Calculations on CH₃N(CH₃)CHCH(CH₃)O* → CH₃CHCHN(CH₃)CH₃* + O* on Ni/Si-terminated NiSi(111) with harmonic transition-state theory on optB88-vdW//rev-vdW-DF2 (remark: the same calculation in rev-vdW-DF2 missed its lab check on barriers) yield a log10(kf/s⁻¹) at 200 °C of 3.0, a log10(kf/s⁻¹) at 300 °C of 4.9, a log10(kf/s⁻¹) at 400 °C of 6.2 and a 300 °C reverse rate constant per site at unit coverages, log10(k/s⁻¹) of -4.4.

Calculations on the surface reaction CH₃N(CH)CH₃* + O* ⟶ CH₃N(C)CH₃* + OH* on the Ru(0001) slab with harmonic transition-state theory on RPBE//rev-vdW-DF2 yield a log10 of the forward rate constant in s⁻¹ at 200 °C, per site at unit coverages of 2.0, a log10 of the forward rate constant in s⁻¹ at 300 °C, per site at unit coverages of 4.1, a log10 of the forward rate constant in s⁻¹ at 400 °C, per site at unit coverages of 5.5 and a 300 °C reverse rate constant per site at unit coverages, log10(k/s⁻¹) of 2.8.

With harmonic transition-state theory on optB88-vdW//rev-vdW-DF2, we obtain for the reaction Ir(Cp)* + O* → Ir(cyclo[CCHCHCHCH])* + OH* on Ir(111) (remark: the same calculation in rev-vdW-DF2 missed its lab check on barriers) a log10 of the forward rate constant in s⁻¹ at 200 °C, per site at unit coverages of -7.0, a log10 of the forward rate constant in s⁻¹ at 300 °C, per site at unit coverages of -3.6, a log10 of the forward rate constant in s⁻¹ at 400 °C, per site at unit coverages of -1.2 and a 300 °C reverse rate constant per site at unit coverages, log10(k/s⁻¹) of 6.2.

Calculations on the reaction Si2H6* → SiH3SiH2* + H* on Si-terminated TaSi2(10-12) with harmonic transition-state theory on rev-vdW-DF2 (remark: this method missed its lab check on barriers; an adsorbate has partly split; it probably has a faster way to split; the saddle is mainly another motion than the bond's breaking; further bonds break past the saddle) yield a log10(kf/s⁻¹) at 200 °C of 12.3, a log10(kf/s⁻¹) at 300 °C of 12.5 and a log10(kf/s⁻¹) at 400 °C of 12.7.

Calculations on the reaction CH3CHCH* → CH2CHCH* + H* on Al/Ni-terminated NiAl(110) with harmonic transition-state theory on r²SCAN+rVV10//rev-vdW-DF2 (remark: the same calculation in rev-vdW-DF2 missed its lab check on barriers) yield a log10(kf/s⁻¹) at 200 °C of 0.2, a log10(kf/s⁻¹) at 300 °C of 2.3, a log10(kf/s⁻¹) at 400 °C of 3.9 and a 300 °C reverse rate constant per site at unit coverages, log10(k/s⁻¹) of 3.1.

Calculations on SiBr₃N(CH₃)₂* dissociation to N(CH₃)₂* + SiBr₃* on Si-terminated WSi₂(112) (tetragonal phase) with harmonic transition-state theory on optB88-vdW//rev-vdW-DF2 (remark: the same calculation in rev-vdW-DF2 missed its lab check on barriers; the saddle is mainly another motion than the bond's breaking; further bonds break past the saddle) yield a log10(kf/s⁻¹) at 200 °C of 5.5, a log10(kf/s⁻¹) at 300 °C of 6.8, a log10(kf/s⁻¹) at 400 °C of 7.8, a 300 °C reverse rate constant per site at unit coverages, log10(k/s⁻¹) of -4.6 and a log10 γ at 300 °C, γ = reaction probability per gas-surface collision of -2.8.

Calculations on the surface reaction CH₃CHCHCH₂_ads → CH₂CHCHCH₂_ads + H_ads on single-crystal Rh(111) with harmonic transition-state theory on RPBE//rev-vdW-DF2 yield a log10(kf/s⁻¹) at 200 °C of 6.6, a log10(kf/s⁻¹) at 300 °C of 7.6, a log10(kf/s⁻¹) at 400 °C of 8.3 and a 300 °C reverse rate constant per site at unit coverages, log10(k/s⁻¹) of 6.9.

Calculations on CH₃C* → CH₂C* + H* on Al/Co-terminated CoAl(110) with harmonic transition-state theory on rev-vdW-DF2 (remark: this method missed its lab check on barriers) yield a log10(kf/s⁻¹) at 200 °C of 6.3, a log10(kf/s⁻¹) at 300 °C of 7.3, a log10(kf/s⁻¹) at 400 °C of 8.0 and a 300 °C reverse rate constant per site at unit coverages, log10(k/s⁻¹) of 5.1.

With harmonic transition-state theory on rev-vdW-DF2, we obtain for dissociation of adsorbed CH₃N into CH₂N* and H* on Si-terminated C54 TiSi₂(111) (remark: this method missed its lab check on barriers) a log10(kf/s⁻¹) at 200 °C of 2.2, a log10(kf/s⁻¹) at 300 °C of 4.0, a log10(kf/s⁻¹) at 400 °C of 5.3 and a 300 °C reverse rate constant per site at unit coverages, log10(k/s⁻¹) of 8.7.

Calculations on the reaction RuCl4* + AlH2* → AlH2Cl* + RuCl3* on Al-terminated RuAl(100) with harmonic transition-state theory on RPBE//rev-vdW-DF2 yield a log10 of the forward rate constant in s⁻¹ at 200 °C, per site at unit coverages of 3.4, a log10 of the forward rate constant in s⁻¹ at 300 °C, per site at unit coverages of 5.1 and a log10 of the forward rate constant in s⁻¹ at 400 °C, per site at unit coverages of 6.2.

With harmonic transition-state theory on rev-vdW-DF2, we obtain for the reaction MoO2F2* + Al* → MoO2F* + AlF* on Mo(110) (remark: this method missed its lab check on barriers) a log10 of the forward rate constant in s⁻¹ at 200 °C, per site at unit coverages of 11.3, a log10 of the forward rate constant in s⁻¹ at 300 °C, per site at unit coverages of 11.5, a log10 of the forward rate constant in s⁻¹ at 400 °C, per site at unit coverages of 11.6 and a 300 °C reverse rate constant per site at unit coverages, log10(k/s⁻¹) of 2.0.

Calculations on the formation of surface-bound Ti(N(CH₃)₂)2 and N(CH₃)₂ fragments from adsorbed Ti(N(CH₃)₂)3 on the (110) face of Al₃Ti terminated by Al atoms with harmonic transition-state theory on optB88-vdW//rev-vdW-DF2 (remark: the same calculation in rev-vdW-DF2 missed its lab check on barriers; the program warned about an electronic state) yield a log10(kf/s⁻¹) at 200 °C of 1.7, a log10(kf/s⁻¹) at 300 °C of 3.5, a log10(kf/s⁻¹) at 400 °C of 4.8 and a 300 °C reverse rate constant per site at unit coverages, log10(k/s⁻¹) of 1.9.

With harmonic transition-state theory on RPBE//rev-vdW-DF2, we obtain for the reaction Ta(CH3)(NH2)Cl2* + H* → Ta(NH2)Cl2* + CH4* on N-terminated ε-TaN(10-11) (remark: a lower path, on which other bonds change too, may exist; a much lower path may exist) a log10 of the forward rate constant in s⁻¹ at 200 °C, per site at unit coverages of -2.6, a log10 of the forward rate constant in s⁻¹ at 300 °C, per site at unit coverages of 0.2, a log10 of the forward rate constant in s⁻¹ at 400 °C, per site at unit coverages of 2.3 and a 300 °C reverse rate constant per site at unit coverages, log10(k/s⁻¹) of -0.1.

Calculations on *CHCHCHCHCH → *CHCHCCHCH + *H on theta-CuAl₂(001) (Al-terminated) with harmonic transition-state theory on RPBE//rev-vdW-DF2 yield a log10(kf/s⁻¹) at 200 °C of 4.1, a log10(kf/s⁻¹) at 300 °C of 5.8, a log10(kf/s⁻¹) at 400 °C of 6.9 and a 300 °C reverse rate constant per site at unit coverages, log10(k/s⁻¹) of 4.4.

With harmonic transition-state theory on r²SCAN+rVV10//rev-vdW-DF2, we obtain for the reaction Ni(cyclo[C(CHCH3)CHCHCHCH])* → Ni* + cyclo[C(CHCH3)CHCHCHCH]* on Ni-terminated δ-Ni2Si(100) (axes b < a < c) (remark: the same calculation in rev-vdW-DF2 missed its lab check on barriers) a log10(kf/s⁻¹) at 200 °C of 2.5, a log10(kf/s⁻¹) at 300 °C of 4.4, a log10(kf/s⁻¹) at 400 °C of 5.7 and a 300 °C reverse rate constant per site at unit coverages, log10(k/s⁻¹) of 9.6.

Calculations on the reaction Ni(EtCp)* → Ni* + (EtCp)* on Ni(111) with harmonic transition-state theory on rev-vdW-DF2 (remark: this method missed its lab check on barriers; the saddle has no imaginary mode on a rigid slab; DFT didn't follow the whole path) yield a log10(kf/s⁻¹) at 200 °C of 6.3, a log10(kf/s⁻¹) at 300 °C of 7.4, a log10(kf/s⁻¹) at 400 °C of 8.1 and a 300 °C reverse rate constant per site at unit coverages, log10(k/s⁻¹) of 9.5.

With harmonic transition-state theory on r²SCAN+rVV10//rev-vdW-DF2, we obtain for the surface reaction MoBr₄(ads) → MoBr₃(ads) + Br(ads) on the Mo/N-terminated (001) plane of β-Mo₂N (remark: the same calculation in rev-vdW-DF2 missed its lab check on barriers; may include the slab's own magnetism; it probably has a faster way to split; a reactant or product has no intact minimum) a log10(kf/s⁻¹) at 200 °C of 4.5, a log10(kf/s⁻¹) at 300 °C of 5.9 and a log10(kf/s⁻¹) at 400 °C of 7.0.

Calculations on the reaction CH2CH* → CH2C* + H* on Si-terminated NbSi2(10-12) with harmonic transition-state theory on RPBE//rev-vdW-DF2 (remark: the barrier may be far too high, as the path may not begin at the reactant's lowest pose) yield a log10(kf/s⁻¹) at 200 °C of 4.2, a log10(kf/s⁻¹) at 300 °C of 5.7, a log10(kf/s⁻¹) at 400 °C of 6.9 and a 300 °C reverse rate constant per site at unit coverages, log10(k/s⁻¹) of 5.9.

Calculations on the reaction SiCl* → Cl* + Si* on Si-terminated HfSi(210) (axes b < c < a) with harmonic transition-state theory on optB88-vdW//rev-vdW-DF2 (remark: the same calculation in rev-vdW-DF2 missed its lab check on barriers) yield a log10(kf/s⁻¹) at 200 °C of 11.0, a log10(kf/s⁻¹) at 300 °C of 11.3, a log10(kf/s⁻¹) at 400 °C of 11.6 and a 300 °C reverse rate constant per site at unit coverages, log10(k/s⁻¹) of 6.9.

With harmonic transition-state theory on RPBE//rev-vdW-DF2, we obtain for AlH₃* + ScI₃* → AlH₃I* + ScI₂* on Al₃Sc(111) (Al/Sc termination) (remark: the barrier may be too low, as DFT didn't follow the whole path) a log10 of the forward rate constant in s⁻¹ at 200 °C, per site at unit coverages of -1.8, a log10 of the forward rate constant in s⁻¹ at 300 °C, per site at unit coverages of 0.6 and a log10 of the forward rate constant in s⁻¹ at 400 °C, per site at unit coverages of 2.3.

With harmonic transition-state theory on RPBE//rev-vdW-DF2, we obtain for Ti(NH₃)I₄* → Ti(NH₂)(HI)I₃* on N/Ti-terminated TiN(100) (remark: further bonds break past the saddle) a log10(kf/s⁻¹) at 200 °C of -7.8, a log10(kf/s⁻¹) at 300 °C of -4.1 and a log10(kf/s⁻¹) at 400 °C of -1.5.

Calculations on the reaction Zr(N(CH3)2)* + H* → Zr* + HN(CH3)2* on Si-terminated ZrSi2(021) (axes c < a < b) with harmonic transition-state theory on optB88-vdW//rev-vdW-DF2 (remark: the same calculation in rev-vdW-DF2 missed its lab check on barriers) yield a log10 of the forward rate constant in s⁻¹ at 200 °C, per site at unit coverages of -11.6, a log10 of the forward rate constant in s⁻¹ at 300 °C, per site at unit coverages of -7.5, a log10 of the forward rate constant in s⁻¹ at 400 °C, per site at unit coverages of -4.6 and a 300 °C reverse rate constant per site at unit coverages, log10(k/s⁻¹) of 4.7.

Calculations on the surface reaction CH₃CH(CH)NC(CH₃)NCH(CH)CH₃_ads → CH₃CH(C)NC(CH₃)NCH(CH)CH₃_ads + H_ads on single-crystal Co(0001) with harmonic transition-state theory on optB88-vdW//rev-vdW-DF2 (remark: the same calculation in rev-vdW-DF2 missed its lab check on barriers) yield a log10(kf/s⁻¹) at 200 °C of 8.8, a log10(kf/s⁻¹) at 300 °C of 9.6, a log10(kf/s⁻¹) at 400 °C of 10.2 and a 300 °C reverse rate constant per site at unit coverages, log10(k/s⁻¹) of 8.3.

With harmonic transition-state theory on rev-vdW-DF2, we obtain for Rh(C₂H₅)(PF₃)₂* → Rh(C₂H₄)(PF₃)₂* + H* on Al/Rh-terminated RhAl(110) (remark: this method missed its lab check on barriers) a log10(kf/s⁻¹) at 200 °C of 6.2, a log10(kf/s⁻¹) at 300 °C of 7.4, a log10(kf/s⁻¹) at 400 °C of 8.2 and a 300 °C reverse rate constant per site at unit coverages, log10(k/s⁻¹) of 3.5.

With harmonic transition-state theory on r²SCAN+rVV10//rev-vdW-DF2, we obtain for NO(ad) → N(ad) + O(ad) on PtSi(011) (Si termination, b < a < c) (remark: the same calculation in rev-vdW-DF2 missed its lab check on barriers) a log10(kf/s⁻¹) at 200 °C of 8.0, a log10(kf/s⁻¹) at 300 °C of 9.0 and a log10(kf/s⁻¹) at 400 °C of 9.6.

Calculations on the reaction Ni(iPr-dad)2* → Ni(iPr-dad)* + iPr-dad* on Si-terminated NiSi2(111) (iPr-dad: 1,4-diisopropyl-1,4-diazabutadiene) with harmonic transition-state theory on optB88-vdW//rev-vdW-DF2 (remark: the same calculation in rev-vdW-DF2 missed its lab check on barriers; the path may rise further; only an estimate, as no saddle converged) yield a log10(kf/s⁻¹) at 200 °C of 6.0, a log10(kf/s⁻¹) at 300 °C of 7.1, a log10(kf/s⁻¹) at 400 °C of 7.9, a 300 °C reverse rate constant per site at unit coverages, log10(k/s⁻¹) of -18.8 and a log10 γ at 300 °C, γ = reaction probability per gas-surface collision of 0.0.

Calculations on the reaction Rh(C2H4)(Cp)* → Rh(Cp)* + C2H4* on Si-terminated MnP-type RhSi(011) (axes b < a < c) with harmonic transition-state theory on r²SCAN+rVV10//rev-vdW-DF2 (remark: the same calculation in rev-vdW-DF2 missed its lab check on barriers) yield a log10(kf/s⁻¹) at 200 °C of 8.0, a log10(kf/s⁻¹) at 300 °C of 9.1, a log10(kf/s⁻¹) at 400 °C of 9.9 and a 300 °C reverse rate constant per site at unit coverages, log10(k/s⁻¹) of 2.9.